First-principles data

formula & symmetry & case & theory & remark & result \\
\hline
F substituting for S in free-standing monolayer 2H-MoS$_2$ & - & - & r²SCAN+rVV10 & such values missed their lab check & transition level ε(+/0) measured from the VBM 0.93 eV; donor ionization energy (+/0) 0.84 eV; vacuum-aligned ε(+1/0) -5.23 eV; acceptor ionization energy (0/−) 2.02 eV; transition level ε(0/−) measured down from the CBM -0.25 eV; vacuum-aligned ε(0/-1) -4.14 eV \\
rhombohedral antimony tritelluride & R$\bar{3}$m & As interstitial defect & r²SCAN+rVV10 with HSE06 band edges + a hydrogenic model with r²SCAN's band mass & an unsure finite-size correction; a lower state may be missing; spin-orbit coupling matters here, and is left out; this method missed its lab check & acceptor ionization energy (0/−) 0.00 eV; transition level ε(0/−) measured down from the CBM 0.43 eV \\